Calculations on CH$_{3}$NC(CH$_{3}$)NCH(ads) → CH$_{3}$NC(CH$_{3}$)NC(ads) + H(ads) on the Ru(0001) surface with harmonic transition-state theory on RPBE//rev-vdW-DF2 yield a log10 of the forward rate constant in s⁻¹ (200 °C) of 8.4, a log10 of the forward rate constant in s⁻¹ (300 °C) of 9.2, a log10 of the forward rate constant in s⁻¹ (400 °C) of 9.7 and a log10 of the backward rate constant in s⁻¹ (300 °C, per site at unit coverages) of 6.6.